First-principles data

1. GeBi<sub>2</sub>Te<sub>4</sub>, two-dimensional structure: MACE-MPA-0 (machine-learned potential) lowest ω<sub>opt</sub>(Γ) (< 0 if imaginary) 25.49 cm-1
2. vacancy-ordered double perovskite SnCs<sub>2</sub>Cl<sub>6</sub>, (001) plane strained biaxially by +2%: DFT (PBEsol) lowest ω<sub>opt</sub>(Γ) (< 0 if imaginary) 43.36 cm-1
3. L12 Ni<sub>3</sub>Cu, pressurized to 8 GPa: EAM (force field) lowest ω<sub>opt</sub>(Γ) (< 0 if imaginary) 218.4 cm-1
4. A7 Sb, (0001) plane strained biaxially by +1%: PBE+D3 lowest ω<sub>opt</sub>(Γ) (< 0 if imaginary) 94.34 cm-1
5. tungsten vanadium germanide WVGe<sub>2</sub> (No. 25): PET-OMAD-S (machine-learned potential) lowest ω<sub>opt</sub>(Γ) (< 0 if imaginary) 106.1 cm-1
6. Ge<sub>3</sub>S<sub>4</sub>Se<sub>2</sub> (No. 164): rVV10 lowest ω<sub>opt</sub>(Γ) (< 0 if imaginary) 21.60 cm-1
7. ordered PtIn<sub>1.5</sub>Ga<sub>0.5</sub> (No. 115): MACE-MPA-0 (machine-learned potential) lowest ω<sub>opt</sub>(Γ) (< 0 if imaginary) 63.38 cm-1
8. CaF2-type CoSi<sub>2</sub>, (001) plane strained biaxially by +2%: DFT-LDA lowest ω<sub>opt</sub>(Γ) (< 0 if imaginary) 318.2 cm-1